Simulation summary

We ran r2SCAN meta-GGA on Y2Pd2In (1 0 0) [No. 127] (t_film = 15.3 Å) and found that its density of states within about 0.2 eV of the Fermi level is 0.567 states/eV per atom. We ran r2SCAN meta-GGA on Fe substituting for Cu (4-fold site) in SrCu7O12 [Im-3] (1 in 14) and found that its substitution energy is -2.56 eV. When the neutral fluorine self-interstitial in NaPdTl2F6 [No. 139] (30-atom supercell) is calculated with rev-vdW-DF2, the density of states within about 0.4 eV of the Fermi level is 0.294 states/eV per atom. When Co3Si2Ge [No. 164] is calculated with r2SCAN meta-GGA, the density is 7.620 g/cm³, the mean distance to the nearest neighbour is 2.393 Å, the lattice constant a is 3.962 Å, the lattice constant c is 4.898 Å, the mean distance from Si to its 8 nearest neighbours is 2.430 Å and the mean distance from Ge to its 8 nearest neighbours is 2.443 Å.